Calculated properties

transition-state theory on rev-vdW-DF2//r²SCAN+rVV10 predicts that tris(dimethylamino)silane adsorbed on a full inhibitor layer of butanethiol (bound by BuSH → C4H9* + S* + ½ H2; 2.7 per nm²), less one molecule per cell, on clean W(110) (supercell area of 1.48 nm²) (remark: not checked against measurements; with estimated vibrations) has a Arrhenius activation energy of molecular desorption (250 °C) of 0.71 eV, a log10 of the rate constant of molecular desorption in s⁻¹ (150 °C) of 9.8, a log10 of the rate constant of molecular desorption in s⁻¹ (250 °C) of 11.5 and a log10 of the rate constant of molecular desorption in s⁻¹ (350 °C) of 12.6.

harmonic transition-state theory on rev-vdW-DF2 gives the SiCl$_2$I$_2$* → SiClI$_2$* + Cl* step on the Si-terminated PtSi(011) slab (axes b < a < c) (remark: this method missed its lab check on barriers; further bonds break past the saddle) a log10 of the reaction probability per collision from the gas (300 °C) of -2.0.

one-shot HSE06 on r²SCAN+rVV10 orbitals and geometries gives a free-standing (100) slab of monoclinic (P21/c) ZrO$_2$ with 6 cation layers (1 O adsorbed as peroxide per 28 Å² cell on each surface) (remark: not checked against measurements) a surface energy (mean of both faces, relative to the crystal and free O2 at 0 K) of 1.97 J/m2, an energy relative to the bulk monoclinic (P21/c) phase and free O2 at 0 K of 568.7 meV per cation, an energy change from the bare film (per O added as a peroxide, taking up O2, negative if favorable) of 0.601 eV and a change in ionisation energy from the bare film (from the bulk band edge, mean of both faces) of 0.11 eV.

DFT-r2SCAN gives an interstitial ruthenium atom in zirconium(III) nitride in Fm-3m, #225 (remark: not checked against measurements) a solution energy (against bulk Ru) of 8.51 eV.

CCSD(T)//ωB97X-D3(BJ) gives the gas-phase ion-pair formation e⁻ + InH2(OiPr) → InH2⁻ + OiPr⁺ (rearranged) + e⁻ (remark: not checked against measurements) a thermochemical threshold energy at 0 K of 7.78 eV.

CCSD(T)//ωB97X-D3(BJ) predicts that the gas-phase dissociative ionization e⁻ + GaF2Br → GaF2⁺ + Br + 2 e⁻ (remark: not checked against measurements) has a thermochemical threshold energy at 0 K of 12.83 eV.

DFT-HSE06 gives nitrogen substituting for oxygen in B1 magnesium monoxide (remark: not checked against measurements) a lowest stable charge of -1 e.

ωB97M-V//ωB97X-D3(BJ) gives the gas-phase dissociation GaH3(thf)⁺ → GaH3 + THF⁺ (thf: tetrahydrofuran) (remark: not checked against measurements) a dissociation energy at 0 K of 1.24 eV.

RPBE on rescaled r²SCAN geometries gives a free-standing wire, 0.86 nm across and running along [111], of molybdenum in Im-3m, #229 (10 atoms per unit cell, T = 300 K, transport along the wire axis) (remark: not checked against measurements; functionals differ widely on its moments; the k-mesh may miscount a channel) a ballistic conductance (Fermi level shifted by -0.2 eV) of 9.17 G₀, a ballistic conductance (Fermi level shifted by -0.1 eV) of 9.15 G₀, a ballistic conductance (Fermi level shifted by +0.1 eV) of 11.6 G₀ and a ballistic conductance (Fermi level shifted by +0.2 eV) of 14.3 G₀.

DFT-HSE06 predicts that Fe adsorbed on free-standing single-layer 2H-MoS$_2$ (remark: may be a broken-symmetry spin state; such sites, shapes and spins missed their lab check) has a net spin moment (charge -1) of 1 μB.

ωB97M-V/C-PCM//B3LYP-D4 gives the process SiF(SiH$_3$)$_3$ + NH$_3$ → HF + Si(NH$_2$)(SiH$_3$)$_3$ in the aqueous phase (pure water as a continuum only, non-dissociated solutes at 1 mol/L) (remark: checked against only a few measurements) a Gibbs energy of reaction at 25 °C of 68.7 kJ/mol.

transition-state theory on rev-vdW-DF2//r²SCAN+rVV10 predicts that the reaction N-H* + MoCl5 → N-MoCl4* + HCl at a full inhibitor layer of benzotriazole (bound by benzotriazole + NH2* → C6H4N3* + NH3; 3.4 per nm²) on amorphous Si$_3$N$_4$ surface with 4.3 NH$_2$ nm⁻² and 4.3 NH nm⁻² (surface cell area 1.16 nm², p = 10 Pa) (remark: not checked against measurements; a higher saddle may lie on the way; an unconfirmed saddle; its edge-sharing tetrahedra may be unusually reactive; one patch of a glass that a learned potential made; the slab has a lower form; with estimated vibrations) has a log10 of the rate constant of the reaction from the adsorbed state in s⁻¹ (400 °C) of -8.4.

rev-vdW-DF2 gives brookite titanium(IV) oxide in Pbca, #61 (remark: not checked against measurements) a harmonic enthalpy of formation at 298 K (from solid Ti and O2 gas at 1 bar) of -3.199 eV/atom.

r²SCAN with spin–orbit coupling + Boltzmann transport with a constant mean free path predicts that YPdZn in P-62m, #189 (r2SCAN-relaxed structure) (remark: not checked against measurements) has a transverse orbital magnetoresistance Δρ/ρ (averaged over three axes, with field times mean free path at 100 T nm) of 2.9 %, a transverse orbital magnetoresistance Δρ/ρ (averaged over three axes, with field times mean free path at 1000 T nm) of 59 %, a longitudinal orbital magnetoresistance Δρ/ρ (averaged over three axes, with field times mean free path at 100 T nm) of 1.7 % and a longitudinal orbital magnetoresistance Δρ/ρ (averaged over three axes, with field times mean free path at 1000 T nm) of 28 %.

r²SCAN+rVV10 predicts that the reaction [C4H9O3P]H* + MoF6 → [C4H9O3P]MoF5* + HF at a full inhibitor layer of butylphosphonic acid (bound by BuPO3H2 → PC4H10O3* + ½ H2; 5.6 per nm²) on clean TiN(100) surface (supercell area of 1.78 nm²) (remark: not checked against measurements; from a constrained structure, not a true saddle; its electronic state is in doubt; the adsorbed precursor is ionized, so this holds only at about one per cell) has an activation barrier (from the adsorbed state) of 3.90 eV.

PBE0-D3(BJ)//ωB97X-D3(BJ) gives the gas-phase dissociation SiH3(NEt2) → SiH2(NEt2) + H (remark: not checked against measurements) a bond dissociation energy at 0 K of 3.55 eV.